DFT results

1. TiAu2Al, (110) film, about 9 Å thick: TASK total magnetic moment per atom 0.38 μB/atom
2. Co2Cu2Al(001) slab (space group #139), 7.1 Å film: HSE06 hybrid DFT (remark: doubtful: the run may have ended in a false, metastable or unconverged electronic or spin state) total magnetic moment per atom 0.56 μB/atom
3. Ti4AgZn (space group #123): r2SCAN meta-GGA V/N 16.6 Å3/atom
4. CoNi2AgAl4 (space group #123), neutral silver vacancy, 32-atom cell, from the pure elements: r2SCAN meta-GGA ΔEf -0.02 eV
5. In4P3Sb (space group #1), neutral phosphorus vacancy (site 1 of 3), 32-atom cell: DFT-LDA (remark: doubtful) net μ_spin per cell 0.254 μ_B, maximum local spin moment 0.047 μ_B
6. YAsSe(010) slab (space group #62), 7.7 Å film: vdW-DF conduction band minimum below the vacuum level 4.60 eV
7. SrCuBiS3 (space group P21/m), (010) surface, 7.9 Å film: PBEsol+D3(BJ) (remark: doubtful: it includes the strain energy of another functional's geometry) surface energy 0.98 J/m2
8. Cd4Zn4S5Te3 (space group P3m1), neutral S vacancy (site 1 of 5), 48-atom cell: HSE06 hybrid DFT calculated largest gap near EF 0.732 eV, calculated gap between the highest occupied and lowest unoccupied levels 0.732 eV
9. Ag2SiAs2(110) slab (space group #122), 9.6 Å film: DFT-LDA (remark: doubtful: it includes the strain energy of another functional's geometry) surface energy 0.60 J/m2
10. HfZrTi2Cu4Si8 (space group #107): PET-OMAD-S (machine-learned potential) incompressibility 131 GPa
11. W4Mn3Cr5Ge2Si2 (space group #42): mBEEF (remark: doubtful: it includes the strain energy of another functional's geometry) enthalpy of formation 0.11 eV/atom
12. CoTiO3(0001) slab (space group #148), 13.8 Å film: DFT (PBEsol) average DOS within approximately ±0.2 eV of the Fermi level 0.693 states/eV per atom, spin polarization near EF -100 %, maximum local spin moment 2.540 μ_B